Computed values

product complex of the gas-phase reaction Al(CH3CH(CH3)O)(CH3)2 + Si(OH)(OSiH3)3 → Al(CH3CH(CH3)O)(CH3)(OH) + Si(CH3)(OSiH3)3, singlet; second reactant: a molecular model of a lone silanol; surface modeled: silica
functional: ωB97X-D3(BJ)
S_rel (298 K, 1 bar, separated reactants as zero): -256.5 J/(mol K)
Al···O separation in the additional bonding contact between the reactants: 1.87 Å
Al-O MBO (additional reactant–reactant bond): 0.59
O···Si separation in the additional bonding contact between the reactants: 1.93 Å
O-Si MBO (additional reactant–reactant bond): 0.56
total Hirshfeld charge of the reactant 1 fragment: 0.27 e

(1̄11) surface of monoclinic ZrO₂, bare at first, after ligand exchange of 5.3 O per nm² at a ratio of 2 Br per O, reaction O(surface) + 2 HBr(g) → 2 Br(surface) + H2O(g), cell area 1.33 nm²
functional: r2SCAN+rVV10
remark: not checked against measurements; a rebuilt layer, which a real surface needn't reach
mean ΔE_rxn from zero up to this coverage: -1.04 eV
interval-averaged reaction energy (coverage from 3.0/nm² to the current coverage): 0.13 eV

single H atom inserted into amorphous Ta₅₀N₃₂O₁₈, averaged over structural models, half occupation of the deepest site at equilibrium with ideal-gas H₂
functional: RPBE on rescaled r2SCAN geometries
remark: not checked against measurements; a learned potential made the glass
log₁₀ P (gas pressure P in bar) at 25 °C: -4.0
log₁₀ P (gas pressure P in bar) at 100 °C: -1.8
log₁₀ P (gas pressure P in bar) at 400 °C: 2.2

La_Hf + V_O complex at the (010)-plane 180° domain wall in Pca2₁ orthorhombic HfO₂, same tetragonal distortion in both domains, no polar-layer offset, q = +1, complex at nonpolar parent coordinates (0, 0, 0) and (0.25, -0.25, -0.25), 3-coordinate O site, 53 Å² of DW per complex, DW motion without O leaving its cation tetrahedron
functional: LDA on r2SCAN+rVV10 geometries
remark: not checked against measurements
energy barrier for moving the defect-free domain wall over the same wall area: 0.191 eV

amorphous ternary oxide containing indium and zinc in a mole ratio of 1 to 2, O atom (bonded to 1 In and 3 Zn; 2.77 Å from the defect) at an O vacancy holding two H (charge 0; as two H on metals; the missing O was bonded to 2 In and 2 Zn; nearest metals Zn at 1.9 Å, In at 2.1 Å, In at 2.2 Å, Zn at 3.0 Å and Zn at 3.3 Å)
functional: HSE06 on r2SCAN geometries
remark: such values missed their lab check; a learned potential made the glass
¹⁷O C_Q: 2.31 MHz

amorphous ternary oxide containing indium and zinc in a mole ratio of 1 to 1, O atom (neighbours Zn at 2.04 Å (which has 4 O), Zn at 2.07 Å (4 O), In at 2.15 Å (5 O), In at 2.21 Å (6 O); 2.74 Å from the defect) at an O vacancy (charge 0; the missing O was bonded to 2 In and 2 Zn; nearest metals Zn at 1.6 Å, In at 2.0 Å, Zn at 2.1 Å, In at 2.3 Å and Zn at 3.4 Å), broadening width 1 eV, energies corrected to reproduce the experimental peak in ZnO
functional: r2SCAN with half a core hole
remark: such values missed their lab check; a learned potential made the glass; it may ionize in a larger cell
O K-edge onset energy (σ = 0.25 Mb): 530.96 eV
O K-edge XAS centroid (528–548 eV): 538.31 eV
X-ray absorption peak energy E_p (O K edge, 1st of 2 peaks): 533.0 eV
O K-edge absorption peak energy (2nd of 2 peaks): 537.4 eV

dissociation of TiF₄ into TiF₃ and F in the gas phase
functional: B2GP-PLYP-D3(BJ)//ωB97X-D3(BJ)
remark: not checked against measurements
0 K bond dissociation energy: 5.71 eV

tetragonal BaTiO3 in P4mm, interstitial As
functional: HSE06
remark: the perfect host is probably unstable at 0 K; a lower state may be missing; the host's gap is unsure; this method missed its lab check
E(1-/3+) - E_VBM: 3.00 eV
E_CBM - E(1-/3+): 0.37 eV

Pt₃Ta in Pmmn, orthorhombic, r²SCAN meta-GGA geometry, axes labelled b, c, a from longest to shortest
functional: r²SCAN
G/A (ballistic) across (111): 0.472 ×10¹⁵ S/m²

V_O defect in amorphous In-Ga oxide, In/Ga = 1/2, sample average, E_F set to the CBM, μ = ½E(O₂)
functional: HSE06
remark: a learned potential made the glass; not checked against measurements
E_form,min + E_mig (long-range), charge +2: 3.87 eV

CF₃CO* → CF₃* + CO* on Rh(111) precovered with 6.0 O atoms/nm², A = 1.01 nm²
functional: optB88-vdW//rev-vdW-DF2
remark: not checked against measurements
ΔE of reaction with adsorbates at infinite separation: -0.95 eV

the gas-phase reaction Ga(OEt)3 + H2O → Ga(OH)(OEt)2 + EtOH
functional: CCSD(T)//PBE0-D3(BJ)
remark: not checked against measurements; the saddle lies below the separated products; the reactants first form a complex; the barrier from the reactants' complex may be much higher
ΔH^‡ at 298 K for one step, referenced to isolated reactants: -33.9 kJ mol⁻¹